Calculated properties

Q: What does DFT-r2SCAN give for La2ZnSnO6 in P21/c?
A: The electron effective mass in the lightest direction is 0.45 m_0, the effective electron mass mn* in the direction of largest mass is 0.60 m_0, the electron density-of-states effective mass is 0.53 m_0, the interband spacing to the next-higher band at the electron band edge is 1.43 eV, the closest approach in energy of the next band to the lowest conduction band in the vicinity of the CBM is 1.32 eV and the energy separation between the CBM and the opposite-spin conduction band edge is 0.00 eV.